DFT results

DFT-PBEsol gives the lead magnesium lanthanum oxide PbMgLa2O5 (Immm) a volume of 15 Å³ per atom.

PET-OMat-S (machine-learned potential) gives intermetallic TaCoNi2Al4 (P4/mmm) a volume of 13 Å³ per atom.

rVV10 predicts that the cadmium tin oxide CdSn3O4 (I4mm) has a hole mass (harmonic mean over directions) of 0.815 m_e.

PET-MAD-S 1.6 (machine-learned potential) gives the lithium bismuth niobium oxide LiBi4Nb3O14 (C2/c) (+3% shear strain between [001] and [010]) an energy relative to the unstrained cell of 1.973 meV/atom and a shear stress of 1.540 GPa.

PET-OMat-S (machine-learned potential) gives intermetallic ScNi3Ga2 (P63/mmc) (-3% uniaxial strain along [0001]) a volume of 14 Å³ per atom.

DFT (LDA) predicts that intermetallic Ni2AuZn (P4/mmm) (at 7.5 GPa) has a density of states within about 0.2 eV of the Fermi level of 0.996 states/eV per atom, a mean Fermi velocity of 2.716 10⁵ m/s, a spin polarisation near the Fermi level of -22.81 % and a largest spin moment on one atom of 0.169 μB.

optB88-vdW predicts that AgSb2Br12 (P-1) has a formation energy of -0.8 eV per atom.

r2SCAN-L predicts that Ta5VCr2 (I4/mmm) (+4.5% biaxial strain in the (110) plane) has a density of states within about 0.2 eV of the Fermi level of 1.228 states/eV per atom.